At the ωB97M-V/C-PCM//B3LYP-D4 level, aqueous-phase silicon–nitrogen bond hydrolysis assisted by H3PO4 in silicon nitride modeled as the SiF3-N(SiH3)2 cluster (1 M etchant, 3 more waters treated explicitly, associative channel) (remark: this method missed its lab check; in ωB97M-V/SMD it lies below a neighboring minimum, so is no barrier from that side) shows a Gibbs energy of the second transition state relative to the separated reactants (2 H transfers, 25 °C) of 42.0 kJ/mol.
According to ωB97M-V/C-PCM//B3LYP-D4, the aqueous cleavage of the Ge-F bond of [GeF5-F]²⁻ by water (helped by HF) (dissociative route in 1 M etchant with 3 extra explicit solvent waters) (remark: this method missed its lab check; no saddle was found, so a constrained structure stands in for it; continuum solvation is poor at so high a charge) has a Gibbs energy of the second transition state relative to the separated reactants (Ge-O forms, 25 °C) of 86.6 kJ/mol.
At the PBE0-D3(BJ)/SMD//B3LYP-D4 level, the cleavage of the Ge-O bond in the Ge model cluster GeH2(GeH3)-OH by aqueous HF (1 M etchant, 3 more waters treated explicitly, associative channel) (remark: this method missed its lab check; no saddle was found, so a constrained structure stands in for it) shows a Gibbs energy of the second transition state relative to the separated reactants (Ge-O breaks, 25 °C) of 19.8 kJ/mol.
According to PBE0-D3(BJ)/SMD//B3LYP-D4, the aqueous cleavage of the Si-O bond of Si(OH)2-O in the ring Si(OH)2O(SiH2O) (a cluster model of strained SiO2) by water (associative pathway in pure water, 3 extra explicit H2O) (remark: this method missed its lab check; in ωB97M-V/SMD it lies below a neighboring minimum, so is no barrier from that side) has a Gibbs energy of the second transition state relative to the separated reactants (H transfer, 25 °C) of 6.1 kJ/mol.